{"compound": "Co", "space_group": "Fm-3m", "system": "solute In on the (111) surface, unreconstructed, with the B step (close-packed, with a triangular microfacet), on the vicinal (332) surface with terraces 11.3 Å wide, one In per 7.3 Å of step, with In in place of a step-edge Co atom", "method": "PBEsol", "vertical position with respect to the bulk-terminated step edge (positive upward) [Å]": 0.38, "Δx from the unrelaxed step edge (+x towards the lower terrace) [Å]": 0.24, "minimum In-Co distance [Å]": 2.58}
{"compound": "Rh", "space_group": "Fm-3m", "system": "solute Ag on the (111) surface, unreconstructed, with the B step (close-packed, with a triangular microfacet), on the vicinal (332) surface with terraces 12.3 Å wide, one Ag per 8.0 Å of step, with Ag in place of a top-layer Rh atom at the step's foot", "method": "PBEsol", "vertical position with respect to the bulk-terminated step edge (positive upward) [Å]": -2.05, "Δx from the unrelaxed step edge (+x towards the lower terrace) [Å]": 0.87, "minimum Ag-Rh distance [Å]": 2.66}